Simulation summary

Q: What does PBE0@PBE give for B1 KCl?
A: The calculated electronic band gap is 7.37 eV.
In experiments on it, the band gap is 8.5 eV (rock-salt, approximate).